Within HSE06, tetragonal Ba₂GaNbO₆ (P4/mmm) (uniaxially strained by -1.6% along [100]) (remark: doubtful) is found to have a conduction-band effective mass of 0.43 m_e.